DFT results

| compound | symmetry | functional | highest zone-centre vibration of the computed cell [cm⁻¹] |
|---|---|---|---|
| HfZr<sub>2</sub>TiS<sub>4</sub>O<sub>4</sub> | C2, No. 5 | MACE-MPA-0+D3(BJ) (machine-learned potential) | 758.2 |